First-principles data

Q: What does ωB97M-V/C-PCM//B3LYP-D4 give for the aqueous-phase hydrolysis of the Al-P linkage by H$_3$O⁺ in the Al(OH)$_2$(H$_2$O)-PH$_2$ cluster representing AlP (3 additional explicit water molecules, 1 M etchant, hydrolysis) (remark: this method missed its lab check; includes the metal's uptake of water; the metal may hold too few waters)?
A: The Gibbs energy of the reactant complex relative to the separated reactants (25 °C) is -15.1 kJ/mol, the Gibbs energy of the first transition state relative to the separated reactants (2 H transfers, 25 °C) is 24.0 kJ/mol, the Gibbs energy of the intermediate relative to the separated reactants (with the bond whole and no new group other than water on the metal, 25 °C) is -71.7 kJ/mol and the Gibbs energy of the product complex relative to the separated reactants (25 °C) is -92.7 kJ/mol.

Q: What does LC-ωPBE-D3(BJ)/SMD//B3LYP-D4 give for the aqueous cleavage of the Ge-Si bond of GeH2-Si on an edge of a ten-atom cage cut from silicon and capped with H, as on a (100) face, with Si elsewhere (a cluster model of SiGe) by F⁻ (3 further explicit waters, etchant at 1 mol/L, direct path with no adduct) (remark: this method missed its lab check)?
A: The Gibbs energy of the reactant complex relative to the separated reactants (25 °C) is 31.9 kJ/mol, the Gibbs energy of the first transition state relative to the separated reactants (Ge-F forms, Ge-O forms and Ge-Si breaks, 25 °C) is 176.9 kJ/mol, the Gibbs energy of the intermediate relative to the separated reactants (with the bond broken and a new group on the center, 25 °C) is 174.6 kJ/mol, the Gibbs energy of the second transition state relative to the separated reactants (Ge-F breaks and H transfer, 25 °C) is 174.5 kJ/mol and the Gibbs energy of the product complex relative to the separated reactants (25 °C) is 83.8 kJ/mol.

Q: What does r2SCAN-D4/SMD//B3LYP-D4 give for the Si-N cleavage reaction in silicon nitride wet etching by aqueous H$_2$PO$_4$⁻ (model cluster Si(OH)F$_2$-NHSiH$_3$) (plus 3 explicit H2O, etchant conc. 1 M, proceeding associatively) (remark: this method missed its lab check)?
A: The Gibbs energy of the reactant complex relative to the separated reactants (25 °C) is -4.0 kJ/mol, the Gibbs energy of the first transition state relative to the separated reactants (Si-O forms, 25 °C) is 9.0 kJ/mol, the Gibbs energy of the first intermediate relative to the separated reactants (adduct, 25 °C) is -3.0 kJ/mol, the Gibbs energy of the second transition state relative to the separated reactants (H transfer, 25 °C) is 7.0 kJ/mol, the Gibbs energy of the second intermediate relative to the separated reactants (adduct, 25 °C) is -8.0 kJ/mol and the Gibbs energy of the third transition state relative to the separated reactants (Si-N breaks, 25 °C) is 4.7 kJ/mol.

Q: What does ωB97M-V/SMD//B3LYP-D4 give for the cleavage of the Ge–Se bond by HBr in water for the GeH$_2$(OH)-SeGeH$_3$ cluster model of GeSe (direct reaction with 1 M pre-associated etchant without forming an adduct, 3 extra explicit solvent waters) (remark: this method missed its lab check)?
A: The Gibbs energy of the reactant complex relative to the separated reactants (25 °C) is 10.8 kJ/mol and the Gibbs energy of the product complex relative to the separated reactants (25 °C) is 40.0 kJ/mol.

Q: What does ωB97M-V/SMD//B3LYP-D4 give for the reaction of the F⁻ anion with Ti(OH)$_3$–OTi(OH)$_3$ (model compound for TiO$_2$) that cleaves the Ti–O linkage in water (pathway with the entering group first bound to the metal, at 1 M etchant with 6 more explicit waters) (remark: this method missed its lab check; includes the metal's uptake of water; the metal may hold too few waters; forms with a further bridge, which can be much lower, were left out)?
A: The Gibbs energy of the reactant complex relative to the separated reactants (25 °C) is -3.7 kJ/mol, the Gibbs energy of the first transition state relative to the separated reactants (Ti-F forms, 25 °C) is 0.8 kJ/mol, the Gibbs energy of the intermediate relative to the separated reactants (with the bond whole and a new group other than water on the metal, 25 °C) is -27.3 kJ/mol, the Gibbs energy of the second transition state relative to the separated reactants (Ti-O breaks, 25 °C) is 8.9 kJ/mol and the Gibbs energy of the product complex relative to the separated reactants (25 °C) is -3.1 kJ/mol.

Task: estimate the LC-ωPBE-D3(BJ)/SMD//B3LYP-D4 result for the cleavage of the Al–N bond by HF in water for the Al(NH$_2$)$_2$(NH$_3$)-NHAl(NH$_2$)$_2$(NH$_3$) cluster model of AlN (pathway with the entering group first bound to the metal, at 1 M etchant with 3 more explicit waters) (remark: this method missed its lab check; includes the metal's uptake of water; the metal may hold too few waters; forms with a further bridge, which can be much lower, were left out).
Answer: Gibbs energy of the reactant complex relative to the separated reactants (25 °C) -268.4 kJ/mol, Gibbs energy of the first transition state relative to the separated reactants (Al-F forms, 25 °C) -221.6 kJ/mol, Gibbs energy of the intermediate relative to the separated reactants (with the bond whole and a new group other than water on the metal, 25 °C) -268.0 kJ/mol, Gibbs energy of the second transition state relative to the separated reactants (Al-N breaks, 25 °C) -218.5 kJ/mol and Gibbs energy of the product complex relative to the separated reactants (25 °C) -277.5 kJ/mol

Task: estimate the DLPNO-CCSD(T)/CBS//B3LYP-D4 plus ωB97M-V/SMD solvation result for Ge–O scission by HF(aq) + H$_3$O⁺(aq) in the Ge(OH)$_3$-OSiH$_3$ cluster representing the oxide of SiGe (3 extra explicit H2O, [preassociated etchant] = 1 M, associative mechanism) (remark: this method missed its lab check).
Answer: Gibbs energy of the reactant complex relative to the separated reactants (25 °C) 26.5 kJ/mol

Task: estimate the r2SCAN-D4/SMD//B3LYP-D4 result for the aqueous cleavage of the Si-O bond of Si(CH3)2-O in the ring Si(CH3)2O(SiH2O) (a cluster model of a low-k organosilicate) by water (helped by H3PO4) (plus 3 explicit H2O, etchant conc. 1 M, proceeding associatively) (remark: this method missed its lab check).
Answer: Gibbs energy of the reactant complex relative to the separated reactants (25 °C) 21.9 kJ/mol, Gibbs energy of the intermediate relative to the separated reactants (adduct, 25 °C) 33.7 kJ/mol and Gibbs energy of the second transition state relative to the separated reactants (Si-O breaks and 2 H transfers, 25 °C) 40.7 kJ/mol